Computed values

compound, symmetry, system, method, theoretical bandgap energy [eV]
CsPdBr₃ (cesium palladium bromide), C2/m, +4.5% equibiaxial strain in (100), M06-SX, 3.17